alpha-tungsten trioxide (#129), at 8 gigapascals / GGA-PBE (remark: doubtful: it includes the strain energy of another functional's geometry) / enthalpy relative to the P4/ncc structure 36.09 meV/atom